Calculated properties

W3TaSi8 (space group Pmmm), point defect V_Si× (next to 5 Si, 1 Ta and 4 W), 24-atom supercell, referenced to the pure elements by PET-MAD-S 1.6 (machine-learned potential) => defect formation energy 2.2 eV
InGa4P5 (space group R3m), (11-20) surface, 3.9 Å film by PBEsol => ionization potential 5.6 eV
YNbO4 (yttrium orthoniobate) (space group P2/c), (001)-oriented surface, t_film = 7.9 Å by r2SCAN => CBM depth below vacuum 3.5 eV
4H-carborundum (space group P6_3mc), point defect Bi_Si (site 1 of 2), 1/16 substitution by PBEsol => calculated widest band gap in the vicinity of the Fermi level 1.885 eV, calculated energy gap between occupied and unoccupied states 0.000 eV [lab value: undoped SiC (4H, P63mc): band gap 3.26 eV (below 5 K)]
δ-gallium monoselenide (space group P6_3mc), sheet, thickness 1 layer by PBE+D3(BJ) => CBM depth below vacuum 3.8 eV [lab value: GaSe (phase not stated): electron affinity 3.35 eV]
Al6CuPt2 (space group I4/mmm), (100)-oriented surface, t_film = 4.2 Å by PBE => nearest-neighbor distance averaged over all atoms 2.483 Å, slab thickness between the outermost nuclei 2.868 Å, separation of the closest pair of atoms 2.443 Å
VSi2 (vanadium disilicide), (0001) film, about 10 Å thick, with tantalum in place of the outermost vanadium by r2SCAN (remark: doubtful) => density of states within about 0.2 eV of the Fermi energy 0.639 states/eV per atom
Ti2ZrN3 (space group Immm), (001)-oriented surface, t_film = 4.6 Å by MACE-MPA-0 (machine-learned potential) => surface formation energy 2.8 J/m2
ordered W0.25Mo0.75S0.5Se1.5 (space group Cm), point defect Bi_Mo (site 1 of 3), 1/6 substitution by PBE+D3(BJ) => lattice parameter a 25.57 Å, cell length b 3.349 Å, cell length c 5.800 Å, average distance from the dopant site to its 6 nearest neighbors 2.715 Å, volume change per atom 5.167 %
NiPdGe2 (space group Pmn2_1), (100)-oriented surface, t_film = 7.0 Å by PBEsol => WF 4.6 eV
layered hexagonal aluminium nitride by revPBE+D3 (remark: doubtful: it includes the strain energy of another functional's geometry) => E_f -1.4 eV/atom [lab value: AlN (hexagonal, P63mc): formation enthalpy -318 kJ/mol, or -1.648 eV/atom (298 K)]
ordered TiSi1.5Ge0.5 (space group C2), (100)-oriented surface, t_film = 8.5 Å by PBE => WF 4.2 eV
NiO (space group R-3m), Bi substituting for Ni, under -3% of biaxial strain in the (0001) plane, 1 in 14 by LAK (remark: doubtful: the moment doesn't fit the electron count, so bands are partly filled on this k-mesh) => total spin moment m_s of the cell 2.402 Bohr magnetons, maximum site-projected spin moment 1.579 Bohr magnetons
ordered In0.75Al0.25Sb (space group Cm) by LDA (remark: doubtful: it includes the strain energy of another functional's geometry) => E_f -0.1 eV/atom
W3NbS3Se5 (space group Pm) by LDA => calculated band gap E_g 0.0 eV
ordered GeS0.5Se0.5 (space group P2_1/m), sheet, thickness 1 layer by r2SCAN => CBM depth below vacuum 3.3 eV